| crystal | space group | case | method | result |
|---|---|---|---|---|
| Co2GeP | P21/c | - | r²SCAN | magnetic moment 0.00 μB per atom |
| triclinic Fe7O8 | P-1, triclinic | - | r2SCAN+U | bulk modulus 156 GPa |
| (103)-oriented tetragonal Al2CoMn surface | P4/mmm, tetragonal | - | r²SCAN | surface energy 1.99 J/m² |
| (100)-oriented monoclinic AlCoSi surface | P2_1/m, monoclinic | spin-restricted | r²SCAN | work function 4.55 eV |
| ZrS3 | P21/m | - | r2SCAN+rVV10 | bulk modulus 43 GPa |
| B2 CoFe | Pm-3m, cubic | along: 1 0 0 | PBEsol | ideal tensile strength 10.1 GPa; tensile strain at the peak stress 12 % |
| tetragonal PtSe | P4_2/mmc, tetragonal | - | AFQMC on the volume (with the RPA's size correction) | bulk modulus by AFQMC 111 GPa; volume by AFQMC 21.31 Å³ per atom; correction by AFQMC to the volume -1.6 % |
| CuMnO2 | C2/m | - | r²SCAN | shear modulus 45 GPa; Young's modulus 121 GPa |
| NaAgMnTe2 | P3m1 | - | r2SCAN+rVV10 | largest atomic moment 4.36 μB; magnetisation 0.00 T; lead of parallel spins over the best other order -49.9 meV per magnetic atom |
| orthorhombic Pt5Pd4Fe | Cmmm, orthorhombic | - | r²SCAN | largest atomic moment 3.55 μB; magnetisation 0.47 T; size of the spin polarisation at Fermi level 16 %; lead of parallel spins over the best other order 27 meV per magnetic atom |
| KSbO3-type Ru3Bi3O11 | - | - | r²SCAN | theoretical band gap 0.00 eV |
| Pd6Au5Ge | Immm | - | r²SCAN | shear modulus 40 GPa; Young's modulus 110 GPa |